Simulation summary

perovskite RbUO3, cesium dopant on a rubidium site (Cs(Rb)), 1 in 8 by DFT (r2SCAN) -> ΔE_sub 0.4 eV
rhombohedral HfW2C2 (R-3m), silicon dopant on a carbon site (Si(C)), 1 in 14 by hybrid DFT (HSE06) -> ΔE_sub 2.7 eV
hexagonal ScS (P63/mmc), yttrium dopant on a scandium site (Y(Sc)), 1 in 18 by PET-OMat-S (machine-learned potential) -> ΔE_sub 0.0 eV
WCo3Ni4 (I4/mmm), Mn substituting for Co (next to 4 Co and 8 Ni), 1 in 12 by DFT-PBEsol -> ΔE_sub -0.2 eV
monoclinic MgPbBr4 (P2/m), antimony dopant on a lead site (Sb(Pb)), 1 in 4 by MS0 (remark: doubtful: it includes the strain energy of another functional's geometry) -> ΔE_sub 2.4 eV
MoOBr4 (I4), F substituting for O, 1 in 5 by DFT (r2SCAN) (remark: doubtful: it includes the strain energy of another functional's geometry) -> ΔE_sub -0.6 eV
monoclinic In6GaAs6Sb (Cm), silicon dopant on an arsenic site (Si(As)) (site 2 of 6), 1 in 18 by PET-MAD-S 1.6 (machine-learned potential) -> ΔE_sub 1.4 eV
ilmenite-type ZnTiO3 (R-3), Co substituting for Zn, 1 in 8 by DFT (r2SCAN) -> ΔE_sub 0.9 eV
Zr3Te2 (I4/mmm), Se substituting for Te, 1 in 10 by HSE06+D3(BJ) -> ΔE_sub -0.8 eV
MgAg4Al2 (R-3m), In substituting for Mg, 1 in 4 by DFT-PBEsol -> ΔE_sub 0.9 eV
triclinic Sc3Pt7Si4 (P-1), niobium dopant on a scandium site (Nb(Sc)) (16-fold site), 1 in 6 by r2SCAN+rVV10+SOC (remark: doubtful: it includes the strain energy of another functional's geometry) -> ΔE_sub 2.1 eV
L21 TiCu2Al, platinum dopant on a copper site (Pt(Cu)), 1 in 16 by DFT (r2SCAN) (remark: doubtful) -> ΔE_sub -1.8 eV
tetragonal AgHg2InTe4 (I-42m), antimony dopant on a tellurium site (Sb(Te)), 1 in 16 by DFT (LDA) (remark: doubtful: it includes the strain energy of another functional's geometry) -> ΔE_sub 0.8 eV
monoclinic La3Ru2Zn9 (C2/m), strontium dopant on a lanthanum site (Sr(La)) (17-fold site), 1 in 6 by r2SCAN+D3(BJ) -> ΔE_sub 1.0 eV
t-ZrO2, barium dopant on a zirconium site (Ba(Zr)), 1 in 16 by DFT (r2SCAN) -> ΔE_sub 6.9 eV
orthorhombic CaYAuSeTe2 (Cmcm), magnesium dopant on a gold site (Mg(Au)), 1 in 6 by r2SCAN+rVV10 -> ΔE_sub -0.9 eV
monoclinic BeP2 (C2/c), aluminum dopant on a phosphorus site (Al(P)) (site 1 of 5), 1 in 16 by MACE-MPA-0 (machine-learned potential) -> ΔE_sub 1.2 eV
tetragonal Ba4In2O (I41/amd), zinc dopant on an indium site (Zn(In)), 1 in 8 by DFT (r2SCAN) -> ΔE_sub 1.2 eV
tetragonal NaBe4As3 (P4/mmm), lithium dopant on a sodium site (Li(Na)), 1 in 8 by DFT-PBEsol -> ΔE_sub 0.3 eV
PtN2 (Pa-3), Ta substituting for Pt, 1 in 8 by PET-OMat-S+D3(BJ) (machine-learned potential) -> ΔE_sub -1.0 eV
anti-NiAs-type NbN, arsenic dopant on a nitrogen site (As(N)), 1 in 18 by r2SCAN+D3(BJ) -> ΔE_sub 5.7 eV
Ti2Ag (I4/mmm), Ta substituting for Ag, 1 in 9 by hybrid DFT (HSE06) -> ΔE_sub 1.2 eV
trigonal MgZn3S2Se2 (P3m1), tellurium dopant on a sulfur site (Te(S)) (site 2 of 4), 1 in 12 by DFT (r2SCAN) -> ΔE_sub 0.9 eV
L10 VIr (P4/mmm), niobium dopant on a vanadium site (Nb(V)), 1 in 16 by PET-MAD-S 1.6 (machine-learned potential) -> ΔE_sub 0.0 eV